Relaxed structures from a DFT study of In on Hf's site next to N on O's site in HfO2 (P21/c)

They can include metastable forms and reference structures, such as a clean host or a free molecule. Learned potentials proposed many of the starting structures, and made any amorphous part.

A periodic cell (Hf47InNO95, charge +4), relaxed in HSE06:
144
Lattice="-4.2463 10.3485 -5.2284 4.2463 10.3485 5.2284 11.134 -5.1742 -5.2284" pbc="T T T"
Hf 7.729 7.615 -9.054
O 6.391 6.455 -7.952
O 6.586 3.813 -7.798
O 6.739 9.096 -7.7
O 3.478 6.831 -7.071
O 8.507 1.751 -7.018
Hf 0.009 7.992 -6.755
Hf 5.112 7.967 -6.752
Hf 5.041 2.763 -6.741
In 7.221 5.116 -6.352
O 8.551 6.996 -6.398
Hf 2.207 10.56 -6.356
Hf 7.341 0.211 -6.294
Hf 2.222 5.388 -6.316
Hf 7.156 10.67 -6.33
O 9.046 -0.881 -6.014
O 3.924 4.285 -5.998
O -1.219 9.452 -5.976
O 3.913 9.451 -6.038
O 9.108 4.414 -5.921
O 8.82 8.968 -5.892
N 8.229 7.889 -5.618
O 10.895 -3.835 -5.362
O 10.939 6.498 -5.37
O 0.65 11.674 -5.362
O 5.759 1.294 -5.348
O 10.905 1.319 -5.337
O 0.653 6.503 -5.34
O 5.723 11.739 -5.349
O 10.867 11.657 -5.316
O 5.998 6.489 -5.21
O 6.179 3.772 -5.081
O 1.125 9.024 -5.125
O 6.168 9.107 -5.109
O 2.996 6.105 -4.456
O 2.965 11.245 -4.482
O 8.096 11.199 -4.523
O 8.095 0.907 -4.43
O -2.163 11.285 -4.356
Hf 9.774 -0.193 -4.157
Hf -0.45 10.133 -4.163
Hf 9.796 15.283 -4.152
Hf 10.023 4.853 -4.108
Hf 4.655 4.959 -4.111
Hf 4.604 10.152 -4.127
Hf 9.826 10.215 -4.029
Hf 1.861 12.745 -3.783
Hf 12.08 2.3 -3.693
Hf 6.881 2.371 -3.693
Hf 12.045 7.549 -3.708
Hf 1.766 7.552 -3.71
Hf 6.878 12.728 -3.705
Hf 12.039 12.741 -3.691
Hf 6.776 7.709 -3.615
O 8.663 -1.719 -3.388
O 3.456 3.501 -3.375
O 8.574 3.627 -3.397
O -1.674 8.695 -3.357
O 3.465 8.667 -3.374
O 8.577 8.707 -3.36
O 3.516 13.841 -3.411
O 8.561 13.816 -3.407
O -1.646 13.791 -3.221
O 10.456 6.404 -2.784
O 0.247 11.631 -2.768
O 5.332 1.256 -2.742
O 10.42 1.28 -2.722
O 0.183 6.46 -2.725
O 5.292 6.468 -2.687
O 5.31 11.592 -2.724
O 10.462 11.577 -2.699
O 5.367 16.793 -2.728
O 5.825 -1.264 -2.517
O 0.66 3.926 -2.511
O 5.79 3.93 -2.496
O 10.983 3.874 -2.503
O 0.666 9.114 -2.502
O 5.785 9.078 -2.483
O 10.92 9.071 -2.501
O 0.807 14.309 -2.544
O 5.82 14.256 -2.499
O 7.751 6.695 -2.093
O 7.654 11.974 -1.876
O 12.825 1.549 -1.844
O 2.522 1.677 -1.826
O 7.654 1.722 -1.837
O 2.51 6.861 -1.821
O 12.762 6.877 -1.849
O 2.507 12.077 -1.837
O 2.561 17.225 -1.837
Hf -0.913 2.801 -1.561
Hf -0.511 13.125 -1.649
Hf 4.221 2.79 -1.528
Hf 9.309 2.87 -1.533
Hf 4.196 7.943 -1.492
Hf -0.903 7.985 -1.529
Hf 9.362 7.952 -1.536
Hf 4.246 13.159 -1.517
Hf 1.331 0.207 -1.083
Hf 1.325 5.383 -1.107
Hf 6.458 5.393 -1.106
Hf 11.611 5.382 -1.073
Hf 1.412 10.537 -1.101
Hf 6.444 10.557 -1.053
Hf 1.389 15.801 -1.067
O 13.291 4.248 -0.777
O 8.133 4.282 -0.753
O 8.117 9.358 -0.762
O 3.059 9.459 -0.77
O 3.035 14.632 -0.777
O 2.998 4.221 -0.726
O 4.872 6.476 -0.091
O 10.04 6.502 -0.134
O 4.881 11.673 -0.104
O 0.219 3.849 0.091
O 5.367 3.851 0.097
O 10.481 3.869 0.102
O 0.301 8.97 0.122
O 5.353 9.004 0.128
O 10.5 9.011 0.106
O 0.132 14.235 0.057
O 5.37 14.196 0.111
O 0.243 19.363 0.11
O 7.261 6.154 0.707
O 2.095 6.016 0.778
O 12.373 6.075 0.771
O 2.073 11.206 0.806
O 7.232 11.262 0.757
O 2.091 16.431 0.797
Hf 3.808 4.967 1.069
Hf 8.935 4.99 1.084
Hf 3.799 10.127 1.119
Hf 8.921 10.119 1.076
Hf 3.81 15.317 1.084
Hf 11.169 7.548 1.518
Hf 6.036 7.561 1.533
Hf 6.019 12.717 1.53
O 2.609 8.61 1.84
O 2.581 13.838 1.809
O 7.712 8.691 1.871
O 4.467 6.426 2.519
O 4.443 11.609 2.501
O 4.917 9.094 2.748
Hf 3.363 7.954 3.706

A periodic cell (Hf47InNO95, charge +3, net moment 1 μB), relaxed in HSE06:
144
Lattice="-4.2463 10.3485 -5.2284 4.2463 10.3485 5.2284 11.134 -5.1742 -5.2284" pbc="T T T"
Hf 7.735 7.61 -8.989
O 6.286 6.452 -7.983
O 6.603 3.824 -7.798
O 6.699 9.097 -7.711
O 3.454 6.84 -7.065
O 8.509 1.739 -7.024
Hf 5.109 7.963 -6.75
Hf 5.059 2.772 -6.746
O 8.49 7.032 -6.669
Hf 0.001 7.993 -6.747
In 7.25 5.175 -6.385
Hf 7.34 0.209 -6.299
Hf 2.22 5.387 -6.315
Hf 2.204 10.566 -6.347
Hf 7.197 10.631 -6.325
O 9.049 -0.886 -6.011
O 3.923 4.282 -6.002
O 3.896 9.449 -6.031
O -1.224 9.452 -5.966
O 9.105 4.399 -5.909
O 8.803 9.023 -5.887
N 8.26 7.81 -5.613
O 10.901 -3.837 -5.356
O 5.761 1.298 -5.35
O 10.935 6.488 -5.356
O 5.739 11.724 -5.352
O 10.903 1.319 -5.336
O 0.652 6.502 -5.338
O 10.875 11.648 -5.335
O 0.638 11.678 -5.35
O 5.969 6.484 -5.23
O 6.2 3.787 -5.094
O 1.118 9.027 -5.116
O 6.151 9.106 -5.108
O 2.995 6.101 -4.455
O 8.108 11.222 -4.522
O 2.962 11.263 -4.481
O 8.099 0.912 -4.438
O -2.178 11.269 -4.336
Hf 9.792 15.29 -4.151
Hf 9.776 -0.201 -4.148
Hf 10.017 4.858 -4.108
Hf 4.667 4.962 -4.122
Hf -0.457 10.136 -4.145
Hf 4.604 10.156 -4.131
Hf 9.814 10.177 -4.057
Hf 1.831 12.747 -3.758
Hf 12.079 2.299 -3.691
Hf 6.888 2.377 -3.701
Hf 12.05 7.546 -3.703
Hf 1.767 7.551 -3.708
Hf 6.806 7.707 -3.659
Hf 6.888 12.72 -3.708
Hf 12.03 12.729 -3.697
O 8.631 -1.706 -3.386
O 3.466 3.494 -3.383
O 8.578 3.62 -3.391
O -1.676 8.686 -3.354
O 3.459 8.673 -3.375
O 8.565 13.821 -3.402
O 3.495 13.853 -3.399
O 8.549 8.764 -3.312
O -1.634 13.823 -3.278
O 10.464 6.406 -2.776
O 5.335 1.263 -2.739
O 10.434 1.271 -2.72
O 0.185 6.456 -2.723
O 5.307 6.471 -2.705
O 0.226 11.636 -2.743
O 5.316 11.595 -2.727
O 10.461 11.568 -2.714
O 5.354 16.79 -2.727
O 5.813 -1.26 -2.509
O 0.665 3.924 -2.502
O 5.795 3.932 -2.501
O 10.981 3.874 -2.5
O 0.662 9.113 -2.496
O 5.793 9.074 -2.492
O 10.921 9.062 -2.501
O 0.769 14.293 -2.523
O 5.815 14.255 -2.498
O 7.768 6.684 -2.117
O 12.835 1.549 -1.851
O 7.661 11.977 -1.87
O 2.524 1.681 -1.818
O 7.658 1.715 -1.843
O 2.514 6.862 -1.828
O 12.772 6.873 -1.842
O 2.522 12.059 -1.841
O 2.561 17.213 -1.842
Hf -0.605 13.125 -1.604
Hf -0.902 2.798 -1.544
Hf 4.225 2.797 -1.528
Hf 9.32 2.853 -1.529
Hf 4.207 7.947 -1.504
Hf -0.91 7.984 -1.523
Hf 9.355 7.959 -1.536
Hf 4.247 13.157 -1.519
Hf 1.329 0.211 -1.073
Hf 1.328 5.386 -1.103
Hf 6.467 5.398 -1.118
Hf 11.607 5.385 -1.074
Hf 1.403 10.544 -1.099
Hf 6.451 10.555 -1.06
Hf 1.382 15.783 -1.076
O 3.015 4.244 -0.751
O 13.286 4.248 -0.783
O 8.137 4.273 -0.753
O 3.055 9.454 -0.77
O 3.037 14.624 -0.771
O 8.107 9.347 -0.734
O 4.89 6.484 -0.109
O 10.032 6.501 -0.134
O 4.887 11.672 -0.107
O 0.23 3.841 0.115
O 5.373 3.855 0.1
O 10.481 3.863 0.106
O 0.3 8.972 0.129
O 5.354 9.009 0.126
O 10.495 9.014 0.108
O 0.16 14.217 0.068
O 5.37 14.194 0.117
O 0.238 19.356 0.108
O 7.27 6.162 0.695
O 2.105 6.033 0.767
O 12.357 6.071 0.772
O 2.082 11.212 0.802
O 7.232 11.261 0.762
O 2.092 16.426 0.792
Hf 3.809 4.961 1.071
Hf 8.931 4.983 1.083
Hf 3.802 10.125 1.116
Hf 8.919 10.12 1.085
Hf 3.807 15.314 1.089
Hf 11.159 7.547 1.522
Hf 6.037 7.559 1.527
Hf 6.023 12.717 1.532
O 2.609 8.616 1.841
O 2.588 13.836 1.82
O 7.706 8.696 1.882
O 4.474 6.428 2.504
O 4.447 11.608 2.502
O 4.92 9.095 2.748
Hf 3.364 7.955 3.704

A periodic cell (Hf47InNO95, charge +1, net moment 1 μB), relaxed in HSE06:
144
Lattice="-4.2463 10.3485 -5.2284 4.2463 10.3485 5.2284 11.134 -5.1742 -5.2284" pbc="T T T"
Hf 7.77 7.537 -8.91
O 6.149 6.467 -8.018
O 6.637 3.874 -7.791
O 6.678 9.107 -7.732
O 3.409 6.878 -7.053
O 8.525 1.738 -7.035
O 8.49 6.936 -6.98
Hf 5.105 2.795 -6.764
Hf -0.018 7.973 -6.758
Hf 5.119 7.972 -6.781
In 7.328 5.297 -6.403
Hf 7.365 0.237 -6.316
Hf 2.223 5.39 -6.317
Hf 2.191 10.56 -6.326
Hf 7.34 10.585 -6.33
O 9.064 -0.873 -6.024
O 3.937 4.299 -6.016
O -1.217 9.432 -5.989
O 3.899 9.466 -6.025
O 9.052 9.491 -6.025
O 9.1 4.34 -5.876
O 10.907 -3.853 -5.357
O 5.762 1.307 -5.358
O 10.898 1.331 -5.341
O 0.661 6.507 -5.343
O 5.872 6.535 -5.294
O 10.883 6.491 -5.311
O 0.627 11.694 -5.339
O 5.758 11.695 -5.341
O 10.897 11.672 -5.343
O 6.232 3.813 -5.099
O 1.116 9.024 -5.108
O 6.201 9.083 -5.147
O 8.091 0.884 -4.441
O 2.994 6.078 -4.438
O -2.167 11.235 -4.427
O 8.074 11.232 -4.438
O 2.94 11.26 -4.444
Hf 9.787 10.144 -4.158
Hf 4.615 10.182 -4.158
Hf 9.807 -0.212 -4.143
Hf 9.928 4.895 -4.057
Hf 4.692 4.958 -4.146
Hf -0.461 10.137 -4.13
Hf 9.796 15.307 -4.149
Hf 12.055 2.349 -3.699
Hf 6.903 2.359 -3.708
Hf 1.775 7.55 -3.703
Hf 12.07 7.555 -3.709
Hf 6.748 7.714 -3.744
Hf 1.757 12.736 -3.679
Hf 6.889 12.728 -3.703
Hf 12.025 12.729 -3.704
N 8.096 6.074 -3.504
O 8.6 -1.688 -3.406
O 8.635 3.443 -3.395
O 3.486 3.473 -3.418
O 3.501 8.643 -3.401
O 8.586 8.619 -3.417
O -1.644 13.804 -3.396
O 8.58 13.825 -3.409
O 3.447 13.887 -3.384
O -1.668 8.69 -3.349
O 5.322 1.242 -2.741
O 10.463 1.262 -2.726
O 0.203 6.444 -2.724
O 10.549 6.435 -2.714
O 5.377 6.453 -2.671
O 0.198 11.611 -2.713
O 5.315 11.607 -2.728
O 10.465 11.592 -2.738
O 5.335 16.779 -2.741
O 5.795 -1.265 -2.509
O 0.698 3.92 -2.503
O 5.789 3.9 -2.503
O 10.958 3.903 -2.485
O 0.678 9.099 -2.493
O 5.802 9.091 -2.488
O 10.93 9.092 -2.495
O 0.669 14.267 -2.497
O 5.8 14.265 -2.501
O 7.931 6.498 -2.202
O 2.557 17.167 -1.879
O 2.527 1.681 -1.843
O 7.639 1.69 -1.825
O 12.789 1.708 -1.821
O 2.52 6.876 -1.815
O 12.808 6.891 -1.812
O 7.653 12.025 -1.833
O 2.528 12.054 -1.831
Hf -0.873 2.806 -1.519
Hf 4.204 2.782 -1.541
Hf 9.34 2.789 -1.519
Hf -0.904 8.009 -1.499
Hf 4.203 7.973 -1.503
Hf 9.465 8.006 -1.542
Hf -0.921 13.135 -1.51
Hf 4.232 13.168 -1.525
Hf 1.332 0.207 -1.082
Hf 6.383 5.298 -1.051
Hf 1.326 5.383 -1.091
Hf 11.621 5.4 -1.077
Hf 1.334 10.571 -1.089
Hf 6.459 10.569 -1.082
Hf 1.334 15.73 -1.083
O 8.118 4.234 -0.761
O 3.05 4.284 -0.789
O 13.308 4.288 -0.801
O 8.123 9.335 -0.797
O 3.05 9.483 -0.799
O 3.034 14.625 -0.766
O 4.874 6.488 -0.096
O 10.022 6.522 -0.138
O 4.9 11.683 -0.119
O 0.242 3.84 0.12
O 5.373 3.865 0.114
O 10.471 3.865 0.112
O 0.309 8.996 0.125
O 5.355 9.013 0.112
O 10.499 9.021 0.096
O 0.232 14.19 0.125
O 5.37 14.199 0.111
O 0.244 19.36 0.099
O 7.288 6.199 0.609
O 2.078 6.037 0.798
O 12.325 6.056 0.791
O 2.094 11.239 0.787
O 7.226 11.23 0.762
O 2.101 16.435 0.78
Hf 3.77 4.952 1.109
Hf 8.92 4.971 1.067
Hf 3.799 10.136 1.091
Hf 8.919 10.117 1.077
Hf 3.801 15.321 1.09
Hf 11.151 7.547 1.53
Hf 6.023 7.553 1.52
Hf 6.021 12.72 1.514
O 2.624 8.637 1.815
O 2.619 13.839 1.833
O 7.709 8.678 1.851
O 4.457 6.432 2.501
O 4.456 11.608 2.489
O 4.937 9.09 2.724
Hf 3.37 7.975 3.699

A periodic cell (Hf47InNO95, charge +4), relaxed in DD-r2SCAN (22% exact exchange):
144
Lattice="-4.2408 10.328 -5.2028 4.2408 10.328 5.2028 11.0645 -5.164 -5.2028" pbc="T T T"
Hf 7.664 7.604 -9.003
O 6.32 6.444 -7.907
O 6.536 3.813 -7.764
O 6.69 9.08 -7.663
O 8.428 1.772 -6.963
O 3.422 6.841 -7.015
Hf 5.001 2.758 -6.707
Hf 5.068 7.948 -6.716
Hf -0.011 7.976 -6.719
O 8.473 6.995 -6.405
Hf 7.284 0.211 -6.263
In 7.169 5.114 -6.328
Hf 2.188 5.376 -6.283
Hf 2.176 10.537 -6.323
Hf 7.1 10.646 -6.296
O 8.998 -0.856 -6.001
O 3.903 4.3 -5.988
O -1.22 9.454 -5.96
O 3.892 9.457 -6.026
O 9.053 4.427 -5.903
O 8.76 8.954 -5.868
N 8.171 7.874 -5.604
O 10.819 -3.825 -5.328
O 5.707 1.296 -5.317
O 10.826 1.323 -5.305
O 0.625 6.495 -5.307
O 10.855 6.494 -5.337
O 10.788 11.637 -5.288
O 0.624 11.656 -5.33
O 5.671 11.716 -5.315
O 5.953 6.477 -5.185
O 6.144 3.766 -5.062
O 1.11 9.006 -5.103
O 6.128 9.085 -5.085
O 8.032 11.166 -4.488
O 8.029 0.889 -4.39
O 2.952 6.074 -4.414
O 2.918 11.199 -4.436
O -2.177 11.25 -4.316
Hf 9.715 -0.189 -4.133
Hf 9.961 4.853 -4.089
Hf 4.624 4.954 -4.092
Hf -0.459 10.118 -4.14
Hf 4.572 10.135 -4.103
Hf 9.736 15.258 -4.129
Hf 9.764 10.196 -4.009
Hf 1.839 12.724 -3.765
Hf 12.005 2.302 -3.676
Hf 6.834 2.372 -3.674
Hf 1.743 7.542 -3.69
Hf 11.972 7.54 -3.687
Hf 6.831 12.707 -3.684
Hf 11.964 12.72 -3.673
Hf 6.733 7.693 -3.597
O 8.624 -1.734 -3.388
O 3.444 3.476 -3.377
O 8.528 3.612 -3.39
O 3.453 8.629 -3.376
O -1.665 8.662 -3.355
O 8.535 8.677 -3.352
O 3.502 13.795 -3.409
O 8.522 13.772 -3.407
O -1.64 13.763 -3.217
O 10.393 6.391 -2.761
O 5.291 1.255 -2.724
O 10.352 1.277 -2.702
O 0.165 6.447 -2.705
O 5.253 6.455 -2.671
O 0.232 11.606 -2.75
O 5.267 11.569 -2.703
O 10.395 11.555 -2.681
O 5.323 16.761 -2.707
O 5.795 -1.257 -2.507
O 0.654 3.922 -2.501
O 5.759 3.927 -2.488
O 10.927 3.869 -2.494
O 0.661 9.099 -2.493
O 5.754 9.064 -2.471
O 10.865 9.057 -2.492
O 5.788 14.231 -2.488
O 0.798 14.284 -2.535
O 7.703 6.688 -2.072
O 12.747 1.558 -1.823
O 2.489 1.695 -1.799
O 7.595 1.739 -1.809
O 2.474 6.872 -1.792
O 12.68 6.886 -1.819
O 7.598 11.969 -1.849
O 2.467 12.081 -1.804
O 2.524 17.215 -1.805
Hf -0.515 13.101 -1.639
Hf -0.912 2.794 -1.549
Hf 4.197 2.784 -1.521
Hf 9.26 2.863 -1.521
Hf 4.17 7.929 -1.482
Hf 9.314 7.935 -1.525
Hf -0.905 7.97 -1.519
Hf 4.219 13.132 -1.506
Hf 1.318 0.206 -1.076
Hf 1.311 5.373 -1.101
Hf 6.419 5.38 -1.098
Hf 11.548 5.371 -1.068
Hf 1.395 10.517 -1.096
Hf 1.375 15.767 -1.061
Hf 6.405 10.535 -1.046
O 8.102 4.29 -0.759
O 13.235 4.26 -0.79
O 8.081 9.352 -0.768
O 3.057 9.471 -0.789
O 3.033 14.628 -0.789
O 2.993 4.235 -0.741
O 4.843 6.469 -0.088
O 9.982 6.492 -0.125
O 4.847 11.655 -0.096
O 0.223 3.841 0.089
O 5.345 3.844 0.094
O 10.436 3.859 0.099
O 0.302 8.957 0.116
O 5.329 8.988 0.126
O 10.454 8.993 0.102
O 0.138 14.21 0.054
O 5.35 14.168 0.108
O 0.247 19.323 0.106
O 7.214 6.127 0.723
O 2.07 5.988 0.789
O 12.298 6.045 0.786
O 2.043 11.164 0.822
O 7.183 11.223 0.772
O 2.064 16.376 0.814
Hf 3.791 4.963 1.065
Hf 8.895 4.984 1.082
Hf 3.781 10.115 1.115
Hf 8.88 10.104 1.074
Hf 3.794 15.293 1.082
Hf 11.116 7.539 1.512
Hf 6.006 7.552 1.528
Hf 5.99 12.698 1.524
O 2.613 8.576 1.812
O 7.69 8.658 1.85
O 2.589 13.789 1.783
O 4.445 6.413 2.51
O 4.42 11.586 2.496
O 4.904 9.08 2.731
Hf 3.357 7.938 3.688

A periodic cell (Hf47InNO95, charge +3, net moment 1 μB), relaxed in DD-r2SCAN (22% exact exchange):
144
Lattice="-4.2408 10.328 -5.2028 4.2408 10.328 5.2028 11.0645 -5.164 -5.2028" pbc="T T T"
Hf 7.668 7.595 -8.94
O 6.218 6.438 -7.936
O 6.552 3.821 -7.763
O 6.647 9.08 -7.673
O 8.429 1.756 -6.971
O 3.398 6.847 -7.011
Hf 5.018 2.765 -6.712
O 8.423 7.023 -6.658
Hf 5.063 7.943 -6.714
Hf -0.02 7.974 -6.711
In 7.196 5.17 -6.36
Hf 7.282 0.207 -6.268
Hf 2.185 5.373 -6.282
Hf 2.171 10.542 -6.315
Hf 7.138 10.606 -6.291
O 8.998 -0.864 -5.997
O 3.899 4.294 -5.99
O 3.872 9.451 -6.018
O 9.047 4.407 -5.891
O 8.742 9.011 -5.867
O -1.227 9.451 -5.95
N 8.2 7.795 -5.598
O 10.823 -3.829 -5.321
O 5.707 1.297 -5.319
O 10.824 1.321 -5.303
O 0.623 6.491 -5.305
O 10.853 6.481 -5.325
O 10.795 11.626 -5.306
O 0.61 11.658 -5.319
O 5.684 11.7 -5.317
O 5.922 6.472 -5.204
O 6.162 3.779 -5.075
O 1.101 9.007 -5.094
O 6.108 9.083 -5.082
O 8.043 11.188 -4.487
O 8.031 0.894 -4.399
O 2.951 6.069 -4.414
O 2.915 11.218 -4.437
O -2.193 11.232 -4.299
Hf 9.715 -0.199 -4.125
Hf 9.952 4.856 -4.088
Hf 4.633 4.955 -4.103
Hf -0.467 10.119 -4.123
Hf 4.569 10.138 -4.107
Hf 9.73 15.263 -4.129
Hf 9.751 10.158 -4.037
Hf 12.002 2.299 -3.674
Hf 6.839 2.376 -3.682
Hf 1.742 7.539 -3.688
Hf 11.976 7.536 -3.684
Hf 1.808 12.724 -3.74
Hf 6.838 12.698 -3.687
Hf 11.955 12.707 -3.678
Hf 6.759 7.69 -3.639
O 8.59 -1.721 -3.385
O 3.45 3.469 -3.384
O 8.529 3.603 -3.383
O 3.443 8.636 -3.375
O -1.669 8.652 -3.351
O 3.478 13.808 -3.395
O 8.523 13.776 -3.401
O 8.503 8.734 -3.304
O -1.63 13.788 -3.275
O 10.398 6.392 -2.756
O 5.291 1.259 -2.721
O 10.365 1.268 -2.701
O 0.165 6.442 -2.703
O 5.265 6.457 -2.688
O 10.393 11.545 -2.696
O 0.211 11.609 -2.727
O 5.272 11.57 -2.706
O 5.309 16.756 -2.707
O 5.781 -1.256 -2.5
O 0.657 3.918 -2.492
O 5.762 3.927 -2.493
O 10.922 3.868 -2.49
O 10.864 9.047 -2.491
O 0.655 9.096 -2.486
O 5.759 9.058 -2.479
O 5.783 14.229 -2.487
O 0.758 14.267 -2.514
O 7.719 6.672 -2.1
O 12.755 1.557 -1.83
O 2.49 1.696 -1.792
O 7.599 1.729 -1.817
O 2.477 6.87 -1.799
O 12.688 6.879 -1.813
O 7.604 11.969 -1.844
O 2.484 12.059 -1.81
O 2.524 17.199 -1.812
Hf -0.609 13.098 -1.596
Hf -0.903 2.789 -1.532
Hf 4.198 2.788 -1.521
Hf 9.269 2.843 -1.518
Hf 4.178 7.931 -1.493
Hf 9.306 7.94 -1.526
Hf -0.913 7.967 -1.513
Hf 4.219 13.128 -1.508
Hf 1.314 0.208 -1.067
Hf 1.312 5.372 -1.096
Hf 6.427 5.383 -1.11
Hf 11.543 5.371 -1.069
Hf 1.386 10.522 -1.094
Hf 6.41 10.531 -1.052
Hf 1.366 15.748 -1.07
O 3.009 4.256 -0.765
O 8.103 4.277 -0.758
O 13.228 4.256 -0.795
O 3.05 9.461 -0.785
O 3.031 14.616 -0.782
O 8.069 9.338 -0.74
O 4.858 6.475 -0.104
O 9.973 6.49 -0.127
O 4.852 11.651 -0.099
O 0.232 3.833 0.112
O 5.35 3.846 0.096
O 10.434 3.852 0.103
O 0.299 8.957 0.124
O 5.328 8.99 0.124
O 10.447 8.995 0.104
O 0.162 14.189 0.065
O 5.348 14.165 0.114
O 0.24 19.315 0.104
O 7.224 6.136 0.707
O 2.079 6.004 0.778
O 12.282 6.04 0.786
O 2.052 11.17 0.818
O 7.182 11.221 0.776
O 2.065 16.372 0.808
Hf 3.791 4.956 1.066
Hf 8.89 4.975 1.081
Hf 3.782 10.11 1.112
Hf 8.877 10.103 1.082
Hf 3.789 15.287 1.087
Hf 6.006 7.549 1.522
Hf 11.104 7.536 1.516
Hf 5.993 12.696 1.526
O 2.611 8.582 1.815
O 2.593 13.787 1.795
O 7.682 8.663 1.863
O 4.451 6.413 2.496
O 4.423 11.583 2.497
O 4.906 9.079 2.732
Hf 3.357 7.937 3.686

A periodic cell (Hf47InNO95, charge +1, net moment 1 μB), relaxed in DD-r2SCAN (22% exact exchange):
144
Lattice="-4.2408 10.328 -5.2028 4.2408 10.328 5.2028 11.0645 -5.164 -5.2028" pbc="T T T"
Hf 7.704 7.524 -8.862
O 6.092 6.447 -7.967
O 6.588 3.867 -7.753
O 6.629 9.089 -7.696
O 8.447 1.753 -6.979
O 3.357 6.883 -6.999
O 8.413 6.939 -6.921
Hf 5.064 2.786 -6.728
Hf -0.035 7.953 -6.721
Hf 5.075 7.952 -6.744
In 7.271 5.286 -6.37
Hf 7.308 0.231 -6.283
Hf 2.193 5.375 -6.284
Hf 2.161 10.535 -6.294
Hf 7.285 10.559 -6.297
O 9.017 -0.851 -6.012
O 3.915 4.308 -6.002
O -1.216 9.43 -5.972
O 3.875 9.464 -6.009
O 9.007 9.494 -6.014
O 9.046 4.345 -5.859
O 10.832 -3.844 -5.322
O 5.712 1.306 -5.326
O 10.823 1.33 -5.307
O 0.635 6.494 -5.31
O 5.818 6.521 -5.263
O 10.811 6.479 -5.279
O 0.602 11.67 -5.306
O 5.708 11.672 -5.308
O 10.822 11.65 -5.31
O 6.197 3.807 -5.077
O 1.102 9.003 -5.086
O 6.161 9.062 -5.126
O 8.024 0.86 -4.4
O 2.952 6.045 -4.397
O -2.183 11.192 -4.384
O 2.899 11.218 -4.402
O 8.007 11.185 -4.396
Hf 9.749 -0.209 -4.12
Hf 4.66 4.951 -4.124
Hf -0.468 10.119 -4.107
Hf 9.729 10.126 -4.135
Hf 4.583 10.163 -4.134
Hf 9.739 15.278 -4.126
Hf 9.871 4.886 -4.04
Hf 11.984 2.346 -3.678
Hf 6.858 2.357 -3.689
Hf 1.753 7.537 -3.682
Hf 11.999 7.542 -3.689
Hf 6.705 7.698 -3.728
Hf 1.735 12.713 -3.659
Hf 6.843 12.704 -3.683
Hf 11.953 12.706 -3.683
N 8.035 6.045 -3.477
O 8.562 -1.706 -3.405
O 3.473 3.447 -3.415
O 8.597 3.419 -3.393
O 3.488 8.605 -3.4
O 8.548 8.58 -3.421
O -1.632 13.753 -3.394
O 3.431 13.843 -3.378
O 8.543 13.774 -3.41
O -1.657 8.653 -3.345
O 5.282 1.237 -2.721
O 10.398 1.256 -2.706
O 0.186 6.43 -2.703
O 5.336 6.439 -2.654
O 10.484 6.417 -2.696
O 0.183 11.585 -2.693
O 5.274 11.581 -2.708
O 10.399 11.565 -2.718
O 5.294 16.743 -2.721
O 5.766 -1.261 -2.5
O 0.694 3.914 -2.493
O 5.762 3.895 -2.494
O 10.905 3.895 -2.477
O 0.674 9.081 -2.483
O 5.773 9.074 -2.479
O 10.874 9.073 -2.487
O 0.664 14.24 -2.485
O 5.771 14.237 -2.492
O 7.874 6.496 -2.179
O 2.527 17.149 -1.851
O 2.497 1.695 -1.814
O 7.583 1.704 -1.798
O 12.706 1.726 -1.79
O 2.488 6.881 -1.784
O 12.724 6.898 -1.781
O 2.496 12.049 -1.801
O 7.598 12.017 -1.806
Hf -0.871 2.795 -1.509
Hf 4.183 2.774 -1.53
Hf 9.293 2.78 -1.51
Hf -0.903 7.988 -1.489
Hf 4.179 7.953 -1.492
Hf 9.415 7.982 -1.536
Hf -0.92 13.104 -1.499
Hf 4.209 13.138 -1.514
Hf 1.321 0.203 -1.074
Hf 1.315 5.368 -1.082
Hf 11.56 5.384 -1.07
Hf 1.325 10.546 -1.082
Hf 6.421 10.545 -1.075
Hf 1.322 15.694 -1.075
Hf 6.351 5.288 -1.047
O 8.088 4.239 -0.769
O 3.046 4.294 -0.799
O 13.257 4.301 -0.814
O 8.088 9.325 -0.806
O 3.048 9.484 -0.811
O 3.03 14.613 -0.775
O 4.845 6.476 -0.09
O 9.967 6.509 -0.132
O 4.868 11.661 -0.11
O 0.248 3.828 0.117
O 5.352 3.852 0.113
O 10.428 3.853 0.108
O 0.313 8.975 0.121
O 5.335 8.992 0.109
O 10.453 9 0.092
O 0.237 14.158 0.122
O 5.351 14.168 0.108
O 0.249 19.318 0.097
O 7.247 6.176 0.621
O 2.054 6.001 0.817
O 12.254 6.022 0.807
O 2.071 11.193 0.805
O 7.181 11.191 0.775
O 2.079 16.381 0.798
Hf 3.756 4.942 1.108
Hf 8.883 4.963 1.063
Hf 3.786 10.118 1.089
Hf 8.88 10.099 1.075
Hf 3.788 15.292 1.088
Hf 5.995 7.54 1.516
Hf 11.1 7.534 1.523
Hf 5.996 12.698 1.509
O 2.632 8.596 1.788
O 7.687 8.645 1.832
O 2.627 13.789 1.808
O 4.437 6.415 2.496
O 4.435 11.582 2.486
O 4.927 9.074 2.71
Hf 3.365 7.955 3.684
